Calculated properties

Mo4Ni2C [Fd-3m] was studied in DFT-PBE, where its average volume per atom equals 12.8 A^3/atom. Within DFT-PBEsol, monoclinic tantalum platinum silicide Ta5Pt3Si8 [No. 6] is found to have an average volume per atom of 14.9 A^3/atom. monoclinic hafnium zirconium silicide HfZr3Si4 [No. 6] was studied in PET-OMat-S (machine-learned potential), where its average volume per atom equals 17.6 A^3/atom. Within DFT-PBE, tetragonal mercury indium vanadium arsenide Hg2InVAs4 [No. 82] is found to have an average volume per atom of 27.4 A^3/atom.